Simulation summary

crystal  system  theory  remark  result
gaseous MoS  name: molybdenum monosulfide  B2GP-PLYP-D3(BJ)//ωB97X-D3(BJ)  not checked against measurements  vertical ionisation energy (VIE) 7.42 eV; E(neutral) − E(anion) with both at the neutral equilibrium geometry 1.43 eV; electron affinity (adiabatic) 1.53 eV
gaseous BCl(NH3)  name: amminechloroboron  PBE0-D3(BJ)//ωB97X-D3(BJ)  not checked against measurements  vertical ionisation energy (VIE) 7.05 eV; IE_ad 6.37 eV
gaseous HfCpCl2  name: dichloro(cyclopentadienyl)hafnium  PBE0-D3(BJ)//ωB97X-D3(BJ)  not checked against measurements  vertical ionisation energy (VIE) 6.85 eV; IE_ad 6.74 eV; E(neutral) − E(anion) with both at the neutral equilibrium geometry 0.55 eV
gaseous ReH  name: rhenium monohydride  CCSD(T)//ωB97X-D3(BJ)  not checked against measurements  vertical ionisation energy (VIE) 7.38 eV; IE_ad 7.38 eV; E(neutral) − E(anion) with both at the neutral equilibrium geometry 0.73 eV; electron affinity (adiabatic) 0.84 eV
gaseous GaH(OH2)  name: aquahydridogallium  ωB97M-V//ωB97X-D3(BJ)  not checked against measurements  vertical ionisation energy (VIE) 7.70 eV; IE_ad 7.38 eV; adiabatic electron affinity (anion is a weakly bound complex of fragments) 0.21 eV; anion VDE (anion is a weakly bound complex of fragments) 0.47 eV
gaseous CBr2I  name: dibromoiodomethyl radical  ωB97M-V//ωB97X-D3(BJ)  not checked against measurements  vertical ionisation energy (VIE) 7.87 eV; E(neutral) − E(anion) with both at the neutral equilibrium geometry 1.17 eV; electron affinity (adiabatic) 2.32 eV; VDE of the anion 3.22 eV
gaseous CBr2  name: dibromomethylene  PBE0-D3(BJ)//ωB97X-D3(BJ)  -  vertical ionisation energy (VIE) 9.41 eV; IE_ad 8.62 eV
gaseous PbOCl2  name: dichlorooxolead  CCSD(T)//ωB97X-D3(BJ)  not checked against measurements  vertical ionisation energy (VIE) 10.45 eV; IE_ad 10.07 eV; E(neutral) − E(anion) with both at the neutral equilibrium geometry 2.43 eV; electron affinity (adiabatic) 3.84 eV
gaseous InHFCl  name: chlorofluorohydridoindium  ωB97M-V//ωB97X-D3(BJ)  not checked against measurements  vertical ionisation energy (VIE) 11.68 eV; IE_ad 10.97 eV; E(neutral) − E(anion) with both at the neutral equilibrium geometry 0.25 eV; electron affinity (adiabatic) 1.61 eV; VDE of the anion 2.67 eV
gaseous TaClBr2  name: dibromochlorotantalum  PBE0-D3(BJ)//ωB97X-D3(BJ)  not checked against measurements; a ground state's spin is unsure  vertical ionisation energy (VIE) 7.58 eV; IE_ad 7.32 eV; E(neutral) − E(anion) with both at the neutral equilibrium geometry 1.44 eV; electron affinity (adiabatic) 1.61 eV
gaseous AlBrI2  name: bromodiiodoaluminium  r2SCAN-D4//ωB97X-D3(BJ)  this method's mean absolute error is over its lab check's limit  vertical ionisation energy (VIE) 9.28 eV
gaseous SiBr4  name: silicon tetrabromide  PBE0-D3(BJ)//ωB97X-D3(BJ)  -  vertical ionisation energy (VIE) 10.30 eV; IE_ad 10.13 eV
gaseous BMe3(PH3)  name: trimethyl(phosphine)boron  B2GP-PLYP-D3(BJ)//ωB97X-D3(BJ)  not checked against measurements; an electronic state is unsure  vertical ionisation energy (VIE) 9.89 eV
gaseous Ni(CO)2(PMe3)  name: dicarbonyl(trimethylphosphine)nickel  PBE0-D3(BJ)//ωB97X-D3(BJ)  not checked against measurements; the double hybrid and the other functionals disagree  vertical ionisation energy (VIE) 7.15 eV; IE_ad 6.56 eV; E(neutral) − E(anion) with both at the neutral equilibrium geometry 0.28 eV; electron affinity (adiabatic) 0.47 eV; VDE of the anion 0.59 eV
gaseous GaCl3(AsH3)  name: (arsine)trichlorogallium  ωB97M-V//ωB97X-D3(BJ)  not checked against measurements  vertical ionisation energy (VIE) 10.84 eV; E(neutral) − E(anion) with both at the neutral equilibrium geometry 0.11 eV; adiabatic electron affinity (anion is a weakly bound complex of fragments) 1.58 eV; anion VDE (anion is a weakly bound complex of fragments) 3.37 eV
gaseous WOCl  name: chlorooxotungsten  PBE0-D3(BJ)//ωB97X-D3(BJ)  not checked against measurements  vertical ionisation energy (VIE) 9.18 eV; IE_ad 8.53 eV; E(neutral) − E(anion) with both at the neutral equilibrium geometry 1.61 eV
gaseous SiMeI2  name: diiodo(methyl)silicon  r2SCAN-D4//ωB97X-D3(BJ)  not checked against measurements  vertical ionisation energy (VIE) 7.84 eV; IE_ad 7.04 eV; E(neutral) − E(anion) with both at the neutral equilibrium geometry 1.49 eV; electron affinity (adiabatic) 2.39 eV; VDE of the anion 2.94 eV
gaseous Ir(NMe2)3  name: tris(dimethylamido)iridium  ωB97M-V//ωB97X-D3(BJ)  not checked against measurements  vertical ionisation energy (VIE) 6.74 eV; IE_ad 6.72 eV; electron affinity (adiabatic) 0.06 eV; VDE of the anion 1.04 eV
gaseous CHF2CF2  name: 1,1,2,2-tetrafluoroethyl radical  PBE0-D3(BJ)//ωB97X-D3(BJ)  not checked against measurements  vertical ionisation energy (VIE) 10.34 eV; E(neutral) − E(anion) with both at the neutral equilibrium geometry 0.37 eV; VDE of the anion 2.42 eV
gaseous Cr(acac)2  name: bis(acetylacetonato)chromium  r2SCAN-D4//ωB97X-D3(BJ)  not checked against measurements  vertical ionisation energy (VIE) 6.84 eV; IE_ad 6.16 eV; electron affinity (adiabatic) 0.48 eV; VDE of the anion 0.67 eV
gaseous GeBrI3  name: bromotriiodogermane  PBE0-D3(BJ)//ωB97X-D3(BJ)  -  vertical ionisation energy (VIE) 9.20 eV
gaseous PtO  name: platinum monoxide  PBE0-D3(BJ)//ωB97X-D3(BJ)  not checked against measurements  vertical ionisation energy (VIE) 9.79 eV
gaseous ReI2  name: rhenium diiodide  ωB97M-V//ωB97X-D3(BJ)  not checked against measurements  vertical ionisation energy (VIE) 8.66 eV; IE_ad 8.50 eV; electron affinity (adiabatic) 2.58 eV
gaseous c-C4H3F5  name: 1,1,2,2,3-pentafluorocyclobutane  r2SCAN-D4//ωB97X-D3(BJ)  this method's mean absolute error is over its lab check's limit  vertical ionisation energy (VIE) 11.09 eV
gaseous ZnH(SiMe3)  name: hydrido(trimethylsilyl)zinc  PBE0-D3(BJ)//ωB97X-D3(BJ)  not checked against measurements  vertical ionisation energy (VIE) 8.40 eV; IE_ad 7.81 eV
gaseous AsClBr2  name: dibromochloroarsine  ωB97M-V//ωB97X-D3(BJ)  -  vertical ionisation energy (VIE) 10.25 eV
gaseous P(tBu)Cl2  name: (tert-butyl)dichlorophosphine  CCSD(T)//ωB97X-D3(BJ)  -  vertical ionisation energy (VIE) 9.33 eV
gaseous InF(NH2)2  name: diamidofluoroindium  CCSD(T)//ωB97X-D3(BJ)  not checked against measurements  vertical ionisation energy (VIE) 10.01 eV; IE_ad 9.10 eV; electron affinity (adiabatic) 0.99 eV; VDE of the anion 2.02 eV
gaseous SiH3(CH2SiMe3)  name: (trimethylsilylmethyl)silane  ωB97M-V//ωB97X-D3(BJ)  not checked against measurements  vertical ionisation energy (VIE) 10.17 eV; IE_ad 9.21 eV
gaseous AsO2(OH)  name: hydroxodioxoarsenic  PBE0-D3(BJ)//ωB97X-D3(BJ)  not checked against measurements  vertical ionisation energy (VIE) 11.89 eV; IE_ad 11.41 eV; E(neutral) − E(anion) with both at the neutral equilibrium geometry 0.89 eV; electron affinity (adiabatic) 2.42 eV; VDE of the anion 3.49 eV
gaseous SbCl3(OH2)  name: aquatrichloroantimony  B2GP-PLYP-D3(BJ)//ωB97X-D3(BJ)  not checked against measurements  vertical ionisation energy (VIE) 10.24 eV; IE_ad 9.64 eV; E(neutral) − E(anion) with both at the neutral equilibrium geometry 0.23 eV; adiabatic electron affinity (anion is a weakly bound complex of fragments) 1.93 eV; anion VDE (anion is a weakly bound complex of fragments) 3.93 eV
gaseous Mo(C4H6)(CO)  name: (butadiene)(carbonyl)molybdenum  ωB97M-V//ωB97X-D3(BJ)  not checked against measurements  vertical ionisation energy (VIE) 6.83 eV; E(neutral) − E(anion) with both at the neutral equilibrium geometry 0.63 eV